Simulation summary

LAK on r²SCAN geometries run on amorphous InGaZnO₄ quenched at 270 K/ps, O atom (bonded to 2 In and 1 Ga; 3.84 Å from the defect) at interstitial H (charge -1; as H on metal; nearest metals Ga at 1.6 Å, Zn at 3.0 Å, In at 3.0 Å, Zn at 3.1 Å and Ga at 3.2 Å) (remark: such values missed their lab check; a learned potential made the glass; usually not the lowest form at this charge; includes a lasting rearrangement of the glass) finished: ¹⁷O quadrupole coupling C_Q (eQV_zz/h) = 5.76 MHz